Simulation summary

- alpha-SnO in P4/nmm, tetragonal, In substitutional on Sn (InSn), charge -1, atom: Sn with 4 O at 2.18 to 2.26 Å, 3.6 Å from the defect: r²SCAN ΔSCF (remark: such values missed their lab check, which had only other elements) Sn 3d binding energy shift with respect to the pristine bulk -0.26 eV, initial-state contribution to the Sn 3d core-level shift relative to the perfect crystal -0.25 eV, final-state contribution to the Sn 3d core-level shift relative to the perfect crystal -0.01 eV
- amorphous Al2O3 layer on the SnO(001) substrate, Sn atom (bonded to 4 O at 2.21 to 2.29 Å; 1.7 Å into the SnO from the interface) in a stack: PBEsol ΔSCF on HSE06+D3(BJ) geometries (remark: atoms' shifts narrowly missed their lab check; one small model of the interface) ΔEB(Sn 3d) referenced to the average line position inside the SnO 0.12 eV, initial-state component of the tin 3d chemical shift from the mean peak position inside the SnO -0.15 eV, final-state contribution to the Sn 3d core-level shift relative to the mean line inside the SnO 0.27 eV
- InGaZnO4 in P2/m, Al on Ga's site next to Sn on In's site, Ga and Zn ordered in rows, charge +1, on the In site with 6 O at 2.17 to 2.23 Å, atom: Sn with 6 O at 2.08 to 2.14 Å, part of the defect: HSE06 ΔSCF on r²SCAN geometries (remark: such values missed their lab check, which had only other elements) Sn 3d core-level binding energy shift relative to substitutional Sn on the Ga site in charge state +1 -0.32 eV
- diamond cubic Si in Fd-3m, Se on Si's site next to Sn on Si's site, charge 0, atom: Sn with 3 Si at 2.52 Å and 1 Se at 2.70 Å, part of the defect: r²SCAN ΔSCF (remark: such values missed their lab check, which had only other elements; one k-point can split like atoms by about 0.3 eV) Sn 3d core-level binding energy shift relative to substitutional Sn on the Si site in charge state 0 0.44 eV, Sn 3d BE shift due to initial-state effects, relative to the Sn-on-Si defect at q = 0 0.61 eV, Sn 3d XPS shift due to final-state effects (referenced to tin substituting for silicon in the 0 charge state) -0.17 eV
- rutile SnO2 in P42/mnm, Sb on Sn's site next to a vacancy of O, charge +1, atom: Sn with 5 O at 2.00 to 2.07 Å, 2.2 Å from the defect: PBEsol ΔSCF on r²SCAN geometries (remark: such values missed their lab check, which had only other elements) Sn 3d binding energy shift with respect to the pristine bulk 0.52 eV
- diamond-cubic Ge in Fd-3m, C on Ge's site next to Sn on Ge's site, at the measured lattice, charge 0, atom: Sn with 1 C at 2.27 Å and 3 Ge at 2.62 Å, part of the defect: HSE06 ΔSCF on r²SCAN geometries (remark: such values missed their lab check, which had only other elements; one k-point can split like atoms by about 0.3 eV) Sn 3d core-level binding energy shift relative to substitutional Sn on the Ge site in charge state 0 0.31 eV
- alpha-quartz SiO2, complex formed by a Sn substitutional on Si and a C substitutional on Si (SnSi–CSi), charge 0, atom: Sn with 4 O at 1.92 to 1.95 Å, part of the defect: r²SCAN ΔSCF (remark: such values missed their lab check, which had only other elements) Sn 3d core-level binding energy shift relative to substitutional Sn on the Si site in charge state 0 0.15 eV, Sn 3d BE shift due to initial-state effects, relative to the Sn-on-Si defect at q = 0 0.21 eV, Sn 3d XPS shift due to final-state effects (referenced to tin substituting for silicon in the 0 charge state) -0.06 eV
- wurtzite ZnO in P63mc, Sn on Zn's site next to a vacancy of Zn, charge 0, atom: Sn with 5 O at 1.93 to 2.26 Å, part of the defect: r²SCAN ΔSCF (remark: such values missed their lab check, which had only other elements) Sn 3d core-level binding energy shift relative to substitutional Sn on the Zn site in charge state +2 -1.20 eV, Sn 3d BE shift due to initial-state effects, relative to the Sn-on-Zn defect at q = +2 -1.23 eV, Sn 3d XPS shift due to final-state effects (referenced to tin substituting for zinc in the +2 charge state) 0.03 eV